Simulation summary

HSE06 run on orthorhombic ScGe₂ (space group Cmcm, #63), at the r2SCAN equilibrium geometry, lattice constants ordered c < a < b finished: Sharvin conductance per unit area through the (111) plane = 0.627 ×10¹⁵ S/m²